Relaxed structures from a DFT study of In on Si's site at the Si core of the basal 90° Shockley partial in SiC (P63mc)

They can include metastable forms and reference structures, such as a clean host or a free molecule. Learned potentials proposed many of the starting structures, and made any amorphous part.

The defect in the dipole's cell (C448InSi447, charge -1), relaxed in r2SCAN:
896
Lattice="19.5304 -20.1947 -1.4829 17.7455 20.1947 1.5496 0 0 12.3107" pbc="T T T"
C 7.013 -2.978 -0.081
Si 5.335 -2.253 -0.095
C 19.099 -17.971 -0.002
Si 20.896 -17.347 -0.014
C 20.981 -15.452 0.004
C 15.687 -15.428 0.018
Si 17.458 -14.805 0.015
Si 22.773 -14.828 0.005
C 17.499 -12.911 0.026
C 22.814 -12.923 0.025
Si 15.735 -12.28 0.031
Si 21.041 -12.287 0.026
Si 26.389 -12.315 0.045
C 10.429 -10.416 0.032
C 15.737 -10.399 0.041
C 21.053 -10.392 0.038
C 26.4 -10.399 0.048
Si 13.963 -9.782 0.042
Si 19.273 -9.762 0.042
Si 24.621 -9.747 0.043
C 8.65 -7.949 0.007
Si 10.422 -7.357 0.04
Si 26.403 -7.174 0.05
Si 6.937 -4.851 -0.03
Si 28.189 -4.58 0.049
C 33.747 -2.817 0.031
C 28.184 -2.607 0.039
Si 31.979 -2.156 0.038
C 13.943 -7.902 0.054
C 19.252 -7.867 0.054
C 24.621 -7.831 0.05
C 29.98 -7.837 0.06
Si 15.699 -7.26 0.058
Si 21.025 -7.232 0.054
C 10.414 -5.507 0.062
C 15.647 -5.377 0.076
C 20.972 -5.346 0.062
C 26.391 -5.251 0.052
C 31.824 -5.327 0.051
Si 12.142 -4.819 0.081
Si 17.396 -4.728 0.073
Si 22.745 -4.7 0.065
C 12.085 -2.934 0.125
C 17.278 -2.836 0.086
C 22.627 -2.826 0.071
Si 15.483 -2.219 0.106
Si 20.8 -2.186 0.07
Si 26.226 -2.067 0.076
C 15.249 -0.335 0.129
C 20.553 -0.302 0.072
C 25.784 -0.229 0.145
Si 18.761 0.322 0.086
Si 24.004 0.361 0.126
Si 10.322 -2.408 0.154
Si 13.425 0.277 0.185
C 9.896 -0.574 0.45
C 8.309 -0.558 1.103
Si 7.892 -2.391 1.444
C 2.931 -0.318 1.433
Si 4.758 0.293 1.378
C 4.936 2.184 1.441
Si 6.776 2.767 1.443
Si 18.238 -17.336 1.541
C 23.655 -15.472 1.539
Si 20.107 -14.814 1.547
Si 7.769 -7.348 1.54
C 7.782 -5.492 1.523
C 4.439 -2.874 1.456
Si 2.715 -2.213 1.466
C 29.602 -0.183 1.531
Si 36.678 0.332 1.542
C 6.818 4.675 1.497
Si 10.433 10.432 1.547
C 15.802 12.308 1.539
C 21.101 12.288 1.537
Si 17.586 12.932 1.535
Si 22.873 12.89 1.538
Si 12.247 12.967 1.54
C 17.648 14.824 1.52
C 22.91 14.767 1.516
Si 14.106 15.481 1.525
Si 19.437 15.453 1.511
C 19.558 17.35 1.485
Si 17.813 17.995 1.495
C 18.326 -15.444 1.551
Si 14.825 -14.784 1.559
C 14.855 -12.899 1.567
C 20.151 -12.915 1.562
C 25.488 -12.947 1.577
Si 13.089 -12.277 1.57
Si 18.382 -12.286 1.567
Si 23.712 -12.296 1.569
C 13.088 -10.408 1.577
C 18.389 -10.397 1.579
C 23.726 -10.391 1.579
Si 11.314 -9.809 1.573
Si 16.614 -9.767 1.582
Si 21.943 -9.756 1.581
Si 27.293 -9.747 1.589
C 11.304 -7.946 1.58
C 16.59 -7.877 1.595
C 21.93 -7.855 1.591
C 27.299 -7.819 1.59
Si 13.056 -7.299 1.594
Si 18.354 -7.244 1.596
Si 23.711 -7.213 1.592
Si 29.083 -7.171 1.593
C 13.021 -5.425 1.616
C 18.297 -5.357 1.608
C 23.67 -5.322 1.6
C 29.098 -5.238 1.59
Si 9.545 -4.917 1.602
Si 14.755 -4.753 1.62
Si 20.058 -4.715 1.604
Si 30.928 -4.661 1.585
Si 25.447 -4.646 1.596
C 14.653 -2.86 1.645
C 19.934 -2.823 1.61
C 25.342 -2.755 1.598
C 31.002 -2.762 1.575
Si 18.126 -2.201 1.623
Si 23.472 -2.156 1.607
Si 34.673 -2.188 1.565
Si 29.204 -2.037 1.571
C 17.904 -0.316 1.63
C 23.152 -0.285 1.631
C 34.875 -0.294 1.555
Si 21.382 0.336 1.613
Si 31.389 0.38 1.551
C 10.507 2.084 1.645
C 15.931 2.201 1.631
C 21.23 2.233 1.604
C 31.583 2.27 1.566
C 26.413 2.391 1.6
Si 12.302 2.768 1.639
Si 17.696 2.837 1.612
Si 22.97 2.883 1.597
Si 33.352 2.876 1.562
Si 28.155 3.006 1.581
C 12.235 4.67 1.598
C 17.609 4.727 1.592
C 22.91 4.772 1.585
C 28.173 4.864 1.574
Si 8.625 5.286 1.56
Si 14.019 5.329 1.593
Si 19.374 5.367 1.585
Si 24.655 5.438 1.582
Si 29.942 5.443 1.575
C 8.636 7.217 1.554
C 13.991 7.237 1.573
C 19.336 7.262 1.572
C 24.638 7.31 1.574
C 29.952 7.316 1.579
Si 12.204 7.861 1.567
Si 17.557 7.88 1.57
Si 22.866 7.903 1.572
Si 28.178 7.918 1.579
C 12.209 9.772 1.552
C 17.55 9.772 1.556
C 22.856 9.775 1.561
Si 15.777 10.406 1.553
Si 21.089 10.401 1.554
Si 26.398 10.382 1.568
C 9.559 -3.087 1.665
Si 12.87 -2.261 1.672
Si 16.099 0.308 1.657
Si 26.583 0.522 1.729
C 12.575 -0.378 1.753
Si 10.705 0.185 1.888
Si 7.492 0.207 2.752
C 5.62 -0.359 2.887
Si 6.937 -4.851 3.048
C 7.013 -2.978 2.996
Si 5.335 -2.253 2.982
Si 2.07 0.321 2.982
C 7.683 2.105 2.971
C 2.238 2.212 3.002
Si 4.052 2.826 2.989
Si 5.928 5.332 3.038
Si 22.072 15.424 3.047
C 16.9 17.362 3.04
C 19.099 -17.972 3.076
Si 20.896 -17.347 3.064
C 20.981 -15.453 3.082
C 15.686 -15.429 3.095
Si 17.458 -14.806 3.092
Si 22.773 -14.828 3.083
C 17.498 -12.911 3.104
C 22.814 -12.923 3.103
Si 15.734 -12.28 3.107
Si 21.04 -12.288 3.104
Si 26.389 -12.315 3.123
C 10.429 -10.416 3.109
C 15.736 -10.4 3.118
C 21.052 -10.394 3.117
C 26.401 -10.399 3.126
Si 13.963 -9.782 3.119
Si 19.272 -9.763 3.12
Si 24.621 -9.75 3.122
C 8.65 -7.949 3.084
C 13.943 -7.902 3.131
C 19.251 -7.867 3.132
C 24.62 -7.837 3.129
C 29.976 -7.829 3.132
Si 10.422 -7.357 3.117
Si 15.699 -7.261 3.137
Si 21.024 -7.233 3.132
Si 26.403 -7.176 3.13
C 10.415 -5.507 3.139
C 20.969 -5.344 3.141
C 26.387 -5.259 3.132
C 31.818 -5.322 3.123
Si 22.739 -4.698 3.138
Si 28.18 -4.565 3.126
C 22.611 -2.81 3.143
C 33.738 -2.814 3.105
C 28.165 -2.588 3.119
Si 31.964 -2.152 3.109
Si 26.194 -2.06 3.138
C 32.218 -0.266 3.096
Si 34.019 0.346 3.093
Si 23.962 0.367 3.149
Si 28.718 0.525 3.093
C 34.201 2.236 3.098
C 23.839 2.267 3.134
C 28.991 2.385 3.112
Si 9.543 2.691 3.138
Si 20.344 2.854 3.141
Si 30.748 2.926 3.108
Si 25.547 2.973 3.13
C 9.526 4.624 3.117
C 14.932 4.709 3.137
C 20.267 4.743 3.126
C 25.534 4.84 3.119
C 30.806 4.807 3.111
Si 11.319 5.294 3.128
Si 16.707 5.353 3.129
Si 22.023 5.388 3.121
Si 27.294 5.46 3.115
C 11.31 7.217 3.108
C 16.669 7.252 3.112
C 21.991 7.276 3.111
C 27.292 7.326 3.116
Si 9.53 7.863 3.094
Si 14.884 7.871 3.109
Si 20.217 7.887 3.108
Si 25.517 7.915 3.112
C 9.537 9.784 3.084
C 14.883 9.77 3.094
C 20.207 9.772 3.095
C 25.512 9.777 3.106
Si 13.107 10.413 3.09
Si 18.438 10.405 3.092
Si 23.739 10.391 3.097
C 13.132 12.322 3.079
C 18.459 12.301 3.076
C 23.741 12.265 3.081
Si 14.923 12.942 3.076
Si 20.235 12.921 3.073
C 14.982 14.837 3.065
C 20.292 14.81 3.054
Si 16.782 15.465 3.057
C 15.647 -5.377 3.154
Si 12.142 -4.819 3.159
Si 17.396 -4.728 3.152
C 12.085 -2.934 3.203
C 17.278 -2.836 3.166
Si 10.322 -2.408 3.232
Si 15.483 -2.219 3.185
Si 20.786 -2.186 3.15
C 15.248 -0.334 3.209
C 20.537 -0.305 3.153
C 25.69 -0.238 3.159
Si 18.749 0.322 3.166
C 13.241 2.169 3.189
C 18.591 2.216 3.154
Si 15.016 2.817 3.168
Si 13.425 0.277 3.263
C 9.897 -0.574 3.528
C 8.309 -0.558 4.181
C 4.439 -2.874 4.534
Si 7.892 -2.391 4.521
Si 2.715 -2.213 4.543
C 2.931 -0.317 4.51
Si 4.758 0.293 4.455
C 4.936 2.183 4.518
Si 6.776 2.767 4.521
Si 18.237 -17.336 4.619
C 23.655 -15.472 4.617
C 18.324 -15.444 4.629
Si 14.828 -14.782 4.636
Si 20.106 -14.814 4.625
C 14.857 -12.897 4.645
C 20.15 -12.915 4.641
Si 13.09 -12.277 4.646
Si 18.381 -12.286 4.645
Si 23.712 -12.296 4.647
Si 11.314 -9.807 4.649
Si 7.769 -7.349 4.617
C 7.782 -5.492 4.601
Si 34.672 -2.188 4.638
C 34.872 -0.294 4.63
Si 36.676 0.331 4.618
Si 31.39 0.376 4.644
Si 26.582 0.517 4.61
C 31.582 2.268 4.644
Si 33.351 2.875 4.638
Si 28.148 3.003 4.648
C 6.818 4.675 4.574
Si 8.625 5.285 4.638
C 8.635 7.216 4.632
C 19.336 7.262 4.649
Si 12.204 7.862 4.645
Si 17.557 7.88 4.648
Si 22.866 7.903 4.646
C 12.207 9.774 4.629
C 17.55 9.772 4.633
C 22.856 9.775 4.636
Si 10.431 10.436 4.622
Si 15.777 10.406 4.63
Si 21.089 10.401 4.631
Si 26.399 10.382 4.645
C 15.803 12.307 4.616
C 21.101 12.288 4.615
Si 17.586 12.932 4.612
Si 22.873 12.89 4.615
Si 12.245 12.972 4.614
C 17.649 14.824 4.597
C 22.91 14.767 4.594
Si 14.102 15.483 4.6
Si 19.438 15.453 4.589
C 19.558 17.35 4.562
Si 17.813 17.995 4.572
C 18.005 19.891 4.558
C 25.488 -12.947 4.655
C 13.088 -10.408 4.655
C 18.388 -10.397 4.657
C 23.727 -10.391 4.658
Si 16.613 -9.768 4.66
Si 21.943 -9.756 4.658
Si 27.293 -9.747 4.668
C 11.304 -7.944 4.657
C 16.59 -7.878 4.673
C 21.93 -7.855 4.668
C 27.299 -7.819 4.669
Si 13.056 -7.299 4.671
Si 18.354 -7.244 4.674
Si 23.711 -7.214 4.667
Si 29.083 -7.171 4.668
C 13.022 -5.425 4.694
C 18.297 -5.357 4.687
C 23.669 -5.322 4.673
C 29.097 -5.238 4.663
Si 9.545 -4.917 4.68
Si 14.756 -4.753 4.698
Si 20.058 -4.715 4.685
Si 30.928 -4.661 4.659
Si 25.446 -4.647 4.673
C 9.559 -3.087 4.743
C 14.653 -2.86 4.724
C 19.934 -2.823 4.694
C 25.338 -2.757 4.676
C 31.002 -2.764 4.65
Si 18.126 -2.2 4.705
Si 23.469 -2.155 4.678
Si 29.204 -2.036 4.655
C 17.904 -0.316 4.714
C 23.142 -0.285 4.662
C 29.609 -0.186 4.652
Si 16.099 0.308 4.738
Si 21.376 0.336 4.689
C 10.507 2.084 4.723
C 15.931 2.201 4.71
C 21.229 2.234 4.68
C 26.405 2.395 4.659
Si 12.302 2.768 4.717
Si 17.695 2.837 4.693
Si 22.968 2.884 4.671
C 12.235 4.67 4.676
C 17.609 4.727 4.671
C 22.909 4.772 4.66
C 28.171 4.863 4.653
Si 14.019 5.33 4.671
Si 19.375 5.367 4.664
Si 24.655 5.438 4.657
Si 29.94 5.442 4.65
C 13.991 7.237 4.651
C 24.638 7.31 4.652
C 29.952 7.316 4.656
Si 28.178 7.918 4.656
Si 12.87 -2.261 4.75
C 12.575 -0.378 4.831
Si 10.705 0.185 4.966
Si 7.491 0.207 5.83
C 5.619 -0.359 5.964
C 7.683 2.104 6.049
Si 20.898 -17.347 6.142
Si 6.937 -4.851 6.125
C 7.013 -2.978 6.074
Si 5.335 -2.253 6.06
Si 2.071 0.321 6.059
C 2.239 2.212 6.08
Si 4.053 2.826 6.066
Si 5.928 5.332 6.115
C 14.982 14.837 6.139
C 20.292 14.81 6.131
Si 22.072 15.424 6.125
Si 16.782 15.465 6.133
C 16.899 17.362 6.115
C 19.101 -17.972 6.153
C 20.981 -15.453 6.16
C 15.683 -15.431 6.174
Si 17.456 -14.806 6.171
Si 22.774 -14.828 6.16
C 17.497 -12.912 6.182
C 22.814 -12.923 6.181
Si 15.733 -12.283 6.186
Si 21.041 -12.287 6.182
Si 26.389 -12.315 6.2
C 10.431 -10.411 6.185
C 15.736 -10.401 6.197
C 21.053 -10.392 6.196
C 26.4 -10.399 6.203
Si 13.963 -9.782 6.196
Si 19.273 -9.762 6.198
Si 24.621 -9.747 6.2
C 8.65 -7.948 6.162
C 13.943 -7.902 6.209
C 19.252 -7.867 6.21
C 24.621 -7.831 6.207
C 29.98 -7.837 6.204
Si 10.423 -7.357 6.195
Si 15.699 -7.26 6.214
Si 21.025 -7.232 6.21
Si 26.403 -7.174 6.21
C 10.415 -5.507 6.217
C 15.647 -5.376 6.232
C 20.972 -5.346 6.22
C 26.39 -5.251 6.213
C 31.823 -5.328 6.195
Si 12.142 -4.819 6.237
Si 17.396 -4.728 6.23
Si 22.744 -4.7 6.212
Si 28.188 -4.578 6.202
C 17.278 -2.836 6.246
C 22.626 -2.826 6.216
C 33.746 -2.817 6.18
C 28.181 -2.603 6.199
Si 20.8 -2.185 6.232
Si 31.977 -2.157 6.18
Si 26.219 -2.064 6.196
C 20.548 -0.302 6.236
C 32.232 -0.27 6.183
C 25.747 -0.233 6.16
Si 18.758 0.322 6.248
Si 34.027 0.344 6.174
Si 23.985 0.361 6.169
Si 28.787 0.548 6.213
C 18.597 2.217 6.233
C 34.198 2.235 6.177
C 23.844 2.267 6.206
C 29.009 2.404 6.186
Si 9.543 2.691 6.215
Si 15.017 2.817 6.247
Si 20.353 2.853 6.222
Si 30.76 2.938 6.179
Si 25.544 2.981 6.184
C 9.526 4.624 6.194
C 14.933 4.709 6.215
C 20.269 4.744 6.204
C 25.535 4.844 6.196
C 30.812 4.814 6.188
Si 11.319 5.294 6.206
Si 16.708 5.353 6.207
Si 22.022 5.402 6.194
Si 27.296 5.462 6.191
C 11.31 7.217 6.185
C 16.67 7.252 6.19
C 21.99 7.285 6.184
C 27.294 7.327 6.195
Si 9.53 7.863 6.171
Si 14.885 7.871 6.187
Si 20.216 7.89 6.185
Si 25.519 7.916 6.19
C 9.537 9.784 6.159
C 14.883 9.77 6.171
C 20.206 9.774 6.173
C 25.512 9.778 6.183
Si 13.107 10.413 6.166
Si 18.438 10.406 6.169
Si 23.739 10.39 6.174
C 13.132 12.322 6.153
C 18.459 12.301 6.153
C 23.741 12.264 6.158
Si 14.923 12.942 6.152
Si 20.235 12.921 6.15
C 12.085 -2.934 6.28
Si 10.322 -2.408 6.309
Si 15.484 -2.219 6.264
C 15.25 -0.334 6.29
Si 13.426 0.277 6.343
C 13.242 2.17 6.268
C 9.896 -0.575 6.606
C 8.309 -0.559 7.258
Si 4.758 0.293 7.533
Si 26.712 0.586 7.487
C 4.439 -2.874 7.611
Si 7.892 -2.391 7.599
Si 2.715 -2.213 7.62
C 2.931 -0.318 7.587
C 23.169 -0.341 7.634
C 4.936 2.183 7.596
Si 6.776 2.767 7.598
C 19.558 17.35 7.639
Si 17.813 17.995 7.649
C 18.007 19.891 7.634
Si 18.24 -17.336 7.696
C 23.655 -15.472 7.695
C 18.326 -15.444 7.706
Si 14.82 -14.793 7.714
Si 20.107 -14.814 7.703
C 14.851 -12.905 7.723
C 20.15 -12.915 7.718
C 25.488 -12.947 7.732
Si 13.089 -12.275 7.725
Si 18.381 -12.286 7.722
Si 23.712 -12.295 7.724
C 13.088 -10.408 7.733
C 18.389 -10.397 7.735
C 23.727 -10.39 7.736
Si 11.314 -9.806 7.728
Si 16.614 -9.767 7.737
Si 21.946 -9.752 7.736
Si 27.293 -9.749 7.744
C 11.304 -7.944 7.735
C 21.936 -7.847 7.746
C 27.302 -7.824 7.745
Si 7.769 -7.349 7.695
Si 13.056 -7.299 7.749
Si 23.718 -7.2 7.747
Si 29.09 -7.187 7.74
C 7.782 -5.492 7.679
C 29.115 -5.268 7.73
Si 30.941 -4.678 7.733
C 31.031 -2.78 7.721
Si 23.497 -2.154 7.748
Si 34.676 -2.189 7.716
Si 29.248 -2.091 7.724
C 34.886 -0.295 7.707
C 29.626 -0.221 7.737
Si 36.684 0.331 7.695
Si 31.41 0.372 7.725
C 31.573 2.264 7.723
C 26.416 2.407 7.718
Si 22.981 2.919 7.744
Si 33.349 2.874 7.718
Si 28.157 3.016 7.717
C 6.818 4.675 7.652
C 17.612 4.728 7.749
C 22.908 4.801 7.725
C 28.178 4.868 7.734
Si 8.625 5.286 7.715
Si 14.019 5.33 7.749
Si 19.378 5.367 7.742
Si 24.662 5.445 7.736
Si 29.944 5.444 7.726
C 8.636 7.217 7.709
C 13.991 7.237 7.728
C 19.338 7.262 7.727
C 24.642 7.315 7.73
C 29.954 7.317 7.734
Si 12.205 7.861 7.722
Si 17.558 7.88 7.726
Si 22.867 7.902 7.725
Si 28.182 7.925 7.731
C 12.209 9.772 7.706
C 17.551 9.772 7.711
C 22.856 9.775 7.715
Si 10.432 10.432 7.697
Si 15.777 10.406 7.707
Si 21.089 10.401 7.709
Si 26.399 10.383 7.722
C 15.803 12.307 7.693
C 21.101 12.288 7.693
Si 17.586 12.932 7.69
Si 22.873 12.89 7.693
Si 12.247 12.967 7.689
C 17.648 14.824 7.674
C 22.91 14.767 7.672
Si 14.106 15.481 7.675
Si 19.437 15.453 7.666
C 16.591 -7.877 7.751
Si 18.356 -7.243 7.751
C 13.021 -5.425 7.771
C 18.3 -5.356 7.765
C 23.685 -5.298 7.754
Si 9.545 -4.917 7.758
Si 14.755 -4.753 7.776
Si 20.061 -4.712 7.762
Si 25.472 -4.62 7.762
C 9.559 -3.087 7.82
C 14.652 -2.861 7.802
C 19.939 -2.821 7.772
C 25.411 -2.695 7.785
Si 12.869 -2.261 7.828
Si 18.131 -2.2 7.783
C 17.914 -0.316 7.794
Si 16.105 0.308 7.818
Si 21.428 0.336 7.764
C 10.507 2.084 7.801
C 15.934 2.202 7.788
C 21.25 2.235 7.759
Si 12.302 2.768 7.795
Si 17.7 2.837 7.771
C 12.235 4.67 7.753
C 12.574 -0.378 7.909
Si 10.704 0.185 8.043
Si 7.491 0.207 8.907
C 5.619 -0.359 9.042
Si 5.334 -2.253 9.137
Si 2.072 0.321 9.138
C 7.683 2.105 9.127
Si 4.053 2.826 9.144
C 19.101 -17.972 9.231
Si 20.898 -17.347 9.22
C 20.982 -15.452 9.237
Si 17.457 -14.806 9.247
Si 22.774 -14.827 9.238
C 8.65 -7.948 9.24
Si 6.937 -4.851 9.203
C 7.013 -2.978 9.152
Si 34.044 0.342 9.249
C 2.239 2.212 9.157
Si 5.928 5.332 9.193
Si 9.531 7.863 9.248
C 9.539 9.784 9.237
C 14.883 9.77 9.249
Si 13.107 10.412 9.244
Si 18.438 10.405 9.247
C 13.131 12.322 9.231
C 18.459 12.301 9.231
C 23.741 12.264 9.236
Si 14.923 12.941 9.229
Si 20.235 12.921 9.228
C 14.982 14.836 9.217
C 20.291 14.81 9.209
Si 22.072 15.424 9.202
Si 16.783 15.464 9.211
C 16.902 17.361 9.193
C 15.684 -15.43 9.25
C 17.497 -12.912 9.259
C 22.814 -12.922 9.258
Si 15.733 -12.282 9.262
Si 21.041 -12.286 9.259
Si 26.389 -12.315 9.278
C 10.431 -10.411 9.266
C 15.736 -10.401 9.273
C 21.054 -10.39 9.272
C 26.401 -10.399 9.281
Si 13.963 -9.782 9.274
Si 19.274 -9.76 9.275
Si 24.622 -9.746 9.277
C 13.943 -7.902 9.287
C 19.255 -7.864 9.287
C 24.623 -7.83 9.284
C 29.979 -7.837 9.287
Si 10.422 -7.357 9.273
Si 15.699 -7.26 9.292
Si 21.029 -7.227 9.287
Si 26.408 -7.179 9.285
C 10.414 -5.507 9.295
C 15.647 -5.377 9.31
C 20.978 -5.337 9.297
C 26.41 -5.26 9.288
C 31.825 -5.33 9.278
Si 12.141 -4.82 9.314
Si 17.396 -4.728 9.307
Si 22.75 -4.681 9.294
Si 28.232 -4.632 9.281
C 17.278 -2.836 9.321
C 22.636 -2.793 9.3
C 33.751 -2.82 9.261
C 28.29 -2.723 9.275
Si 15.484 -2.22 9.34
Si 20.808 -2.181 9.307
Si 31.985 -2.161 9.264
Si 26.469 -2.093 9.289
C 20.585 -0.299 9.312
C 32.258 -0.273 9.252
C 26.804 -0.188 9.297
Si 18.777 0.324 9.324
In 24.293 0.389 9.297
Si 28.813 0.443 9.256
C 13.242 2.17 9.345
C 18.605 2.217 9.31
C 34.203 2.234 9.253
C 28.949 2.322 9.267
C 23.862 2.481 9.289
Si 9.543 2.691 9.293
Si 15.017 2.817 9.323
Si 20.362 2.851 9.297
Si 30.734 2.907 9.262
Si 25.581 3.018 9.283
C 9.526 4.625 9.272
C 14.933 4.709 9.292
C 20.274 4.742 9.282
C 30.793 4.791 9.266
C 25.569 4.874 9.276
Si 11.319 5.294 9.283
Si 16.708 5.353 9.284
Si 22.028 5.396 9.277
Si 27.311 5.488 9.27
C 11.31 7.217 9.263
C 16.67 7.252 9.267
C 21.992 7.282 9.266
C 27.302 7.344 9.271
Si 14.885 7.87 9.264
Si 20.218 7.889 9.264
Si 25.522 7.919 9.268
C 20.206 9.773 9.25
C 25.512 9.781 9.262
Si 23.738 10.391 9.252
C 12.084 -2.934 9.358
Si 10.321 -2.408 9.387
C 15.249 -0.335 9.365
Si 13.426 0.277 9.419
C 9.896 -0.575 9.683
C 8.309 -0.558 10.336
Si 4.758 0.293 10.611
C 4.439 -2.874 10.689
Si 7.892 -2.391 10.677
Si 2.715 -2.213 10.699
C 2.931 -0.318 10.666
C 4.936 2.184 10.673
Si 6.776 2.767 10.676
C 6.818 4.675 10.73
C 22.91 14.767 10.749
Si 19.437 15.453 10.744
C 19.558 17.35 10.717
Si 17.814 17.995 10.727
C 18.009 19.891 10.713
Si 18.238 -17.336 10.773
C 23.655 -15.472 10.772
C 18.325 -15.444 10.783
Si 14.831 -14.779 10.793
Si 20.106 -14.814 10.78
C 14.857 -12.896 10.801
C 20.15 -12.914 10.795
C 25.488 -12.947 10.81
Si 13.09 -12.276 10.804
Si 18.381 -12.285 10.799
Si 23.712 -12.295 10.802
C 13.088 -10.408 10.811
C 18.389 -10.396 10.811
C 23.727 -10.39 10.812
Si 11.314 -9.806 10.807
Si 16.614 -9.768 10.814
Si 21.946 -9.752 10.813
Si 27.293 -9.749 10.823
C 11.304 -7.944 10.813
C 16.59 -7.877 10.828
C 21.936 -7.847 10.824
C 27.302 -7.824 10.825
Si 7.769 -7.348 10.773
Si 13.056 -7.299 10.827
Si 18.356 -7.243 10.829
Si 23.718 -7.2 10.823
Si 29.091 -7.187 10.832
C 7.782 -5.492 10.756
C 13.021 -5.425 10.849
C 18.299 -5.356 10.841
C 23.685 -5.298 10.829
C 29.116 -5.268 10.833
Si 9.544 -4.917 10.835
Si 20.061 -4.712 10.837
Si 30.943 -4.678 10.821
Si 25.473 -4.62 10.816
C 19.939 -2.821 10.844
C 31.033 -2.781 10.815
C 25.414 -2.693 10.8
Si 23.5 -2.155 10.848
Si 34.676 -2.189 10.797
Si 29.251 -2.094 10.814
C 34.886 -0.295 10.788
C 29.643 -0.225 10.763
Si 36.684 0.331 10.775
Si 31.422 0.372 10.782
C 21.253 2.235 10.837
C 31.576 2.265 10.796
C 26.421 2.403 10.847
Si 17.7 2.837 10.846
Si 22.983 2.918 10.835
Si 33.351 2.875 10.792
Si 28.159 3.021 10.818
C 12.235 4.67 10.831
C 17.612 4.728 10.825
C 22.909 4.8 10.832
C 28.179 4.871 10.804
Si 8.625 5.286 10.793
Si 14.019 5.33 10.826
Si 19.378 5.367 10.818
Si 24.662 5.444 10.814
Si 29.945 5.446 10.809
C 8.636 7.217 10.787
C 13.991 7.237 10.806
C 19.337 7.262 10.805
C 24.642 7.315 10.808
C 29.955 7.318 10.812
Si 12.205 7.861 10.8
Si 17.558 7.88 10.803
Si 22.867 7.902 10.805
Si 28.182 7.925 10.813
C 12.209 9.772 10.785
C 17.55 9.772 10.789
C 22.856 9.775 10.793
Si 10.433 10.432 10.777
Si 15.777 10.406 10.785
Si 21.089 10.401 10.787
Si 26.399 10.383 10.801
C 15.802 12.308 10.771
C 21.101 12.288 10.77
Si 17.586 12.932 10.768
Si 22.873 12.89 10.771
Si 12.248 12.965 10.77
C 17.648 14.824 10.752
Si 14.108 15.479 10.756
Si 14.755 -4.753 10.853
C 9.559 -3.087 10.898
C 14.652 -2.861 10.878
Si 12.869 -2.261 10.905
Si 18.13 -2.201 10.857
C 17.914 -0.316 10.863
Si 16.104 0.308 10.89
Si 21.436 0.336 10.852
C 10.507 2.084 10.878
C 15.934 2.202 10.864
Si 12.302 2.768 10.872
C 12.574 -0.378 10.986
C 23.185 -0.34 10.973
Si 10.704 0.185 11.121
Si 26.73 0.586 11.102
Si 7.491 0.207 11.985
C 5.619 -0.359 12.12
Si 2.072 0.321 12.216
C 7.683 2.105 12.204
C 2.239 2.212 12.235
Si 4.053 2.826 12.222
C 32.237 -0.269 12.327
Si 34.031 0.344 12.326
Si 28.829 0.557 12.267
C 34.199 2.236 12.329
C 29.017 2.412 12.345
Si 30.766 2.944 12.344
C 9.526 4.625 12.35
C 30.814 4.818 12.344
Si 5.928 5.332 12.27
Si 27.296 5.463 12.35
C 11.31 7.217 12.341
C 16.67 7.252 12.344
C 21.989 7.285 12.348
C 27.294 7.328 12.348
Si 9.531 7.863 12.327
Si 14.885 7.87 12.342
Si 20.216 7.89 12.342
Si 25.519 7.917 12.346
C 9.539 9.784 12.317
C 14.883 9.77 12.327
C 20.205 9.774 12.328
C 25.512 9.779 12.34
Si 13.107 10.412 12.323
Si 18.437 10.406 12.325
Si 23.739 10.39 12.33
C 13.131 12.322 12.312
C 18.458 12.302 12.309
C 23.741 12.264 12.314
Si 14.923 12.941 12.309
Si 20.235 12.921 12.306
C 14.982 14.836 12.297
C 20.291 14.81 12.287
Si 22.072 15.424 12.28
Si 16.783 15.464 12.29
C 16.902 17.361 12.272
C 13.242 2.17 12.422
C 18.598 2.217 12.385
C 23.849 2.265 12.375
Si 9.543 2.691 12.371
Si 15.017 2.817 12.4
Si 20.354 2.853 12.372
Si 25.55 2.977 12.382
C 14.933 4.709 12.369
C 20.27 4.744 12.36
C 25.537 4.841 12.356
Si 11.319 5.294 12.361
Si 16.708 5.353 12.361
Si 22.022 5.401 12.36
C 18.007 19.891 13.793
